Computed values

[HSE06-D3(BJ)//r²SCAN+rVV10 with a ωB97M-V cluster correction] 2×1-reconstructed silicon (100) surface with each dimer capped by one OH and one H, every OH at the same end along the row, reaction O-H* + O-Zr(C5H5)(NMe2)2* → (O)2Zr(C5H5)(NMe2)* + HNMe2 (later ligand exchange; following O-H* + ZrCp(NMe2)3 → O-Zr(C5H5)(NMe2)2* + HNMe2; the grafted Zr is bonded to one O of the surface), lateral cell size 1.18 nm² (remark: r2SCAN+rVV10 missed its lab check on barriers; may be largely strain): barrier height ΔE‡ = 0.33 eV, reverse barrier from the adsorbed products = 1.00 eV, overall Ea (max. rise from any state to a later state, incl. desorption) = 0.62 eV
[PBEsol] amorphous InGaZnO4 with 6.9 OH/nm², band of the Hf-O stretch of O bonded to Hf and two Zn (mixed with the symmetric Zn-O stretch of O bonded to Hf and two Zn; one mode per cell) at the reacting site before the step O-H* + O-HfCl3* → (O)2HfCl2* + HCl (earlier: HfCl4 binds at O-H and loses Cl as HCl), A_cell = 1.2 nm² (remark: not checked against measurements; one small patch, and a learned potential made the glass): out-of-plane IR intensity per cell = 80 km/mol
[DD-PBE0 on HSE06 geometries] rutile SnO2 [P42/mnm], Ru on Sn's site, charge +1, spin 3/2, about D2h symmetry, nucleus: Sn with 6 O at 2.04 to 2.12 Å, 3.2 Å from the atom with the most spin, mean of 2 alike (remark: the isotropic part lacks core polarization): isotropic ¹¹⁹Sn hyperfine coupling constant A_iso = -131 MHz, anisotropic ¹¹⁹Sn hyperfine coupling constant b (A∥ = a + 2b) = -6.06 MHz
[DLPNO-CCSD(T)/CBS//B3LYP-D4 plus ωB97M-V/SMD solvation] the aqueous cleavage of the Si-Si bond of SiF3-SiH2F (a cluster model of silicon) by OH⁻, 3 further explicit waters, etchant at 1 mol/L, associative path (remark: this method missed its lab check; the change with temperature is unreliable): log10(k_Eyring/s⁻¹) per bond at 80 °C with 1 mol/L etchant = 0.6
[r2SCAN] ordered In0.5Al0.5P [P-4m2, No. 115], point defect As_i: d_min(As–P), q = +3 = 2.41 Å, d_min(As–P), q = +1 = 2.31 Å, d_min(As–P), q = 0 = 2.29 Å, d_min(As–Al), q = -1 = 2.31 Å
[HSE06-D3(BJ)//r²SCAN+rVV10] amorphous Si2N2O with 1.7 NH2, 3.4 OH and 3.4 NH per nm², reaction NH2* + H2S → SH* + NH3 (surface group's replacement), lateral cell size 1.18 nm² (remark: one patch of a glass that a learned potential made): computed thin-slab Eg including surface states prior to reaction = 5.20 eV, E_HOMO − E_vac of the slab before the reaction step = -6.25 eV, position of the initial slab's lowest empty electronic state relative to E_vac = -1.06 eV, computed transition-state bandgap of the thin slab with surface states included = 4.53 eV
[HSE06 on r²SCAN geometries] amorphous In-Ga-Zn oxide (In:Ga:Zn = 3:2:1), In atom (neighbours O at 2.05, 2.08, 2.09, 2.13 and 2.61 Å; nearest metal Ga at 3.18 Å; 2.47 Å from the defect) at an O vacancy (charge +2; the missing O was bonded to 2 In, 1 Ga and 1 Zn; nearest metals In at 2.5 Å, Zn at 2.5 Å, In at 2.6 Å, Ga at 3.1 Å and Ga at 3.1 Å) (remark: such values missed their lab check, which had only other elements; a learned potential made the glass): QCC C_Q for In-115 = -267 MHz, η (EFG) = 0.45
[LDA] parallel bilayer of MgCl2 midway between AbC AbC and AbC BcA stacking, stacking listed bottom to top, anions in uppercase (remark: not checked against measurements): E − E(AbC AbC) = 8.82 meV per unit cell, van der Waals gap (distance between facing atomic planes) = 3.082 Å
[HSE06] luzonite Ga0.75Al0.25As, point defect Pd_Al, ordered alloy, elemental reference states for all atomic chemical potentials (remark: a hybrid suits this metal reservoir poorly; not checked against measurements): E_form (EF at midgap) = 2.20 eV, energetically most favorable charge state, Fermi level halfway between VBM and CBM = -1 e, ΔEf(q = +1) with the Fermi energy at the VBM = 2.12 eV, ΔEf(q = 0) with the Fermi energy at the VBM = 2.34 eV, ΔEf(q = -1) with the Fermi energy at the VBM = 3.04 eV, ΔEf(q = -2) with the Fermi energy at the VBM = 4.27 eV
[rev-vdW-DF2//r²SCAN+rVV10] F/NH-terminated β-Si3N4(0001) (6.0 F/nm², 6.0 NH/nm²), etch step (*N)SiF3 + COF2(g) → *N(COF) + SiF4(g) (COF2 breaking the last Si-N back bond; once the site has reacted with 2 HF), 1.50 nm² slab model (remark: not checked against measurements): initial-state adsorption energy Ead (negative for binding) = -0.33 eV, ΣE(isolated products) − ΣE(isolated reactants) = -0.90 eV, energy of reaction for the most favourable site examined, with reactants and products at infinite separation = -1.09 eV, ΔE_rxn from isolated reactants to adsorbed products (before desorption) = -1.17 eV
[r2SCAN] indium gallium oxide (amorphous, 1 In per 2 Ga), O atom (bonded to 3 Ga at 1.84 to 2.00 Å), quenched sample no. 8, free of defects (remark: such values missed their lab check; a learned potential made the glass): ¹⁷O quadrupole coupling C_Q (eQV_zz/h) = 5.73 MHz, η (EFG) = 0.47
[LC-ωPBE-D3(BJ)/SMD//B3LYP-D4] the aqueous cleavage of the Si-O bond of SiH2(SiH3)-OH (a cluster model of silicon) by F⁻, 3 further explicit waters, etchant at 1 mol/L, associative path (remark: this method missed its lab check; the change with temperature is unreliable; rough, as its top isn't a saddle): log10(k_Eyring/s⁻¹) per bond at 80 °C with 1 mol/L etchant = -2.4